DFT results

| Compound | Space group | Functional | Result |
|---|---|---|---|
| monoclinic Ba4Mg3Zn2 | C2/m, #12 | r2SCAN meta-GGA | magnetic moment 0.04 μB per atom |
| orthorhombic TaFeRhPt | Pmmm, #47 | r2SCAN meta-GGA | site moments (Ta) -0.45 μB; site moments (Fe) 2.61 μB; site moments (Rh) 0.11 μB; site moments (Pt) 0.05 μB |
| K2AgPbBr6 | P21/c | r²SCAN+rVV10 | resistivity times mean free path along worst axis 78.1 ×10⁻¹⁶ Ω m² |
| tetragonal Sr2CuO2Se | P4/mmm, #123 | r2SCAN meta-GGA | gap slope with pressure 76.3 meV/GPa; calculated gap slope with log volume -5.86 eV; calculated least direct gap slope with log volume -5.86 eV; log moment slope with log volume 0.10; hydrostatic bulk modulus 76.8 GPa |
| orthorhombic Hf2Ir5Pt | Pbam, #55 | r2SCAN meta-GGA | mean Bader basin volume (Hf) 10.9 Å³; mean Bader basin volume (Ir) 16.9 Å³; mean Bader basin volume (Pt) 17.2 Å³ |
| Sc2MnAg | P4/mmm | r2SCAN meta-GGA | site moments (Sc) -0.22 μB; site moments (Mn) 3.94 μB |
| monoclinic Zr2Cr4Fe3C3 | C2/c, #15 | r2SCAN meta-GGA | magnetic moment 0.86 μB per atom |
| orthorhombic La3Pt2Au3 | Cmcm, #63 | r2SCAN meta-GGA | reflectance (450 nm) 44 %; reflectance (550 nm) 43 %; reflectance (633 nm) 45 %; reflectance (650 nm) 46 % |
| SrZnCr(PO4)2 | P-1 | r²SCAN+U | electron mass (at 12° from the normal to the bc plane) 0.70 m_e; electron mass (at 26° from the normal to the ac plane) 0.75 m_e; electron mass (at 16° from [01−1]) 1.1 m_e |
| triclinic C14H24LiP | P-1, #2 | r²SCAN+rVV10 | mean Bader basin volume (Li) 3.9 Å³; mean Bader basin volume (C) 10.9 Å³; mean Bader basin volume (P) 7.0 Å³; mean Bader basin volume (H) 6.8 Å³ |
| tetragonal HfZrMnRu | P4mm, #99 | r2SCAN meta-GGA | sizes of spin moments (with spin-orbit coupling, Hf) 0.29 μB; sizes of spin moments (with spin-orbit coupling, Zr) 0.39 μB; sizes of spin moments (with spin-orbit coupling, Mn) 3.17 μB; net spin moment (with spin-orbit coupling) 1.92 μB per formula unit |
| orthorhombic W2MnB2 | Immm, #71 | r2SCAN meta-GGA | magnetic moment 0.41 μB per atom |
| orthorhombic Ac3CoO6 | Cmc2_1, #36 | r²SCAN+U shifted to the HSE06 gap | onset of direct absorption at 1 per μm 3.37 eV; calculated onset above band gap 0.13 eV; onset of direct absorption at 10 per μm 4.00 eV; direct absorption at 589 nm 0.00 per μm; efficiency of an ideal solar cell 0.5 μm thick by direct absorption 1.6 % |
| C13H10CuN2O4 | P21 | HSE06 hybrid DFT | calculated band gap 3.76 eV |
| Sc2Pd4GaSi | Amm2 | r2SCAN meta-GGA | formation energy -0.91 eV per atom |
| trigonal SrScAu2Ga2 | P-3m1, #164 | r2SCAN meta-GGA | electrons per atom (filled shells, Ga 4p) 2.8; band centre from the Fermi level (filled shells, Ga 4p) -2.44 eV |